compound & space group & system & functional & result \\
\hline
trigonal TiSn$_{3}$SSe$_{7}$ & P3m1 & - & r2SCAN meta-GGA & theoretical largest E$_{g}$ near the Fermi energy 0.316 eV; theoretical E$_{LUMO}$ − E$_{HOMO}$ 0.316 eV \\
tetragonal Ga$_{4}$NAs$_{2}$Sb & I-42m & - & DFT (PBEsol) & volume per atom 20 Å³ per atom \\
tetragonal MgAuSb & I-4m2 & Sn replacing Sb (Sn$_{\mathrm{Sb}}$), under -2% of biaxial strain in the (001) plane, 25% Sn & DFT (PBEsol) & cell parameter a 4.470 Å; c-axis length 6.562 Å; average distance from the dopant site to its 4 nearest neighbors 2.758 Å; per-atom volume change ΔV/V$_{0}$ -0.953 % \\
tetragonal VTiTaO$_{6}$ & P4$_{2}$nm & neutral vanadium-on-Ti antisite, 36-atom cell & r2SCAN meta-GGA & avg. 1NN radial relaxation around the defect (+ outward, − inward) 0.012 Å; maximum change in position of a host atom 0.041 Å \\